DFT results

| Formula | Space group | Case | Functional | Remark | Surface energy σ [J/m²] | lab value |
|---|---|---|---|---|---|---|
| Cd4HgTe5 | Imm2 | (100) surface, 6.9 Å film | r2SCAN | doubtful: it includes the strain energy of another functional's geometry | 0.27 | - |
| alpha-cristobalite SiO₂ | P4₁2₁2 | (001) slab, t_film = 8.8 Å | LDA | - | 2.35 | SiO2 (amorphous, fused silica): mean surface energy 0.3 J/m² (approximate, solid-vapour) |
| Sb₂SeTe₂ | Pm | (010) slab, t_film = 10.5 Å | PBE | - | 0.33 | - |
| La₂Ni₂In | P4/mbm | (100) slab, t_film = 15.0 Å | PET-OMat-S (machine-learned potential) | - | 0.95 | - |
| Mg₆SiGe₂ | Immm | (001) slab, t_film = 13.5 Å | PBEsol | - | 0.86 | - |
| In₃Ga₂As₄Sb | Imm2 | (100) slab, t_film = 8.5 Å | PBE | - | 0.45 | - |
| AgCd | Pm-3m | (110) surface, 14.1 Å film | PW91 | doubtful: it includes the strain energy of another functional's geometry | 0.70 | - |
| ZrHf3O8 | Cmmm | (100) surface, 10.3 Å film | MACE-MPA-0 (machine-learned potential) | - | 0.98 | - |
| Hf₃Ge₂ | P4/mbm | (100) slab, t_film = 14.2 Å | PBE | doubtful: it includes the strain energy of another functional's geometry | 2.11 | - |
| CdHgBe₂S₄ | P3m1 | (112̄0) slab, t_film = 5.6 Å | PET-OMat-S+D3(BJ) (machine-learned potential) | - | 0.36 | - |
| vacancy-ordered double perovskite Cs2SnBr6 | Fm-3m | (111) surface, 6.2 Å film | PET-OMat-S (machine-learned potential) | - | 0.03 | - |
| ZnSnAsSb | R3m | (112̄0) slab, t_film = 10.6 Å | rev-vdW-DF2 | doubtful: it includes the strain energy of another functional's geometry | 0.57 | - |
| GaBSb₂ | R3m | (112̄0) slab, t_film = 6.0 Å | PBEsol | - | 0.47 | - |
| Cd₄S₂SeTe | Cm | (010) slab, t_film = 10.7 Å | PBEsol | - | 0.28 | - |
| Cd₅SSe₂Te₂ | R3m | (112̄0) slab, t_film = 8.9 Å | Stillinger-Weber (force field) | - | 0.67 | - |
| SiC | P63/mmc | (10-10) surface, 5.0 Å film | LDA | - | 3.27 | SiC (phase not stated): mean surface energy 2.8 J/m² (ceramic) |
| ThCr2Si2-type LaCo₂P₂ | I4/mmm | (101) slab, t_film = 3.5 Å | PBEsol | - | 1.57 | - |
| Au₃Zn | Pm3̄m | (111) slab, t_film = 7.0 Å | LDA | doubtful: it includes the strain energy of another functional's geometry | 1.29 | - |
| HfTiO4 | I-4m2 | (100) surface, 3.9 Å film | MACE-MPA-0 (machine-learned potential) | - | 0.59 | - |
| CoNi₂Si₆ | Immm | (100) slab, t_film = 7.6 Å | r²SCAN+rVV10 | - | 1.80 | - |
| TiMoN2 | P-3m1 | (10-10) surface, 5.0 Å film | PET-MAD-S 1.6 (machine-learned potential) | - | 1.95 | - |
| SrAg₂Sn₂ | I4/mmm | (100) slab, t_film = 4.6 Å | vdW-DF2 | - | 0.55 | - |
| InGaAlAs₃ | Imm2 | (010) slab, t_film = 8.3 Å | PET-OMat-S (machine-learned potential) | - | 0.55 | - |
| LiFeN | P6₃mc | (112̄0) slab, t_film = 8.8 Å | PBEsol | doubtful | 1.68 | - |